According to r2SCAN+rVV10, an isolated Hf adatom on Cu(111) has a d_min(adatom–Cu) at the saddle point of the lowest-energy hopping path of 2.44 angstrom, a height h at the TS of the most favorable hop, above the top atom of the clean surface of 1.87 angstrom, a Bader charge at the transition state of the lowest-barrier hop of 1.07 e and an abs(ms) of the adatom from Hirshfeld partitioning, saddle point of the lowest-barrier hop of 0.63 μB.